Calculated properties

SnSr4GeO8 [C2/m, #12] by r²SCAN → θD from the mean sound velocity 502.2 K
LiPbBr3 [P21/m] by SevenNet-0 (machine-learned potential) → θD from the mean sound velocity 78.65 K